According to PET-OMAD-S (machine-learned potential), rock-salt titanium nitride (Fm-3m, cubic) (biaxial ε_∥ = +1.5%, (001) plane) has a lowest Γ-point phonon frequency excluding acoustic modes (imaginary reported as negative) of 492.9 cm⁻¹.